Hf2CN (space group P4/mmm, tetragonal), neutral nitrogen-on-carbon antisite defect (NC), 32-atom cell
functional: GGA-PBEsol
near-Fermi-level density of states (DOS, window half-width ≈ 0.4 eV): 0.231 states/eV per atom

hexagonal nickel selenide
functional: r²SCAN
near-Fermi-level density of states (DOS, window half-width ≈ 0.2 eV): 0.637 states/eV per atom
⟨vF⟩: 4.090 10⁵ m/s

Ba2SrTi3O9 (space group Pm, monoclinic), neutral titanium-on-barium antisite defect (TiBa) (site 2 of 2), 30-atom cell
functional: r²SCAN
mean outward relaxation of the nearest neighbours around the defect: -0.032 Å
max. displacement of host atoms: 0.396 Å

Ba3CdF8 (space group Pm, monoclinic), neutral vacant barium site (VBa) (site 1 of 3), 24-atom cell, from the pure elements
functional: SevenNet-l3i5 (machine-learned potential)
E_f: 11.85 eV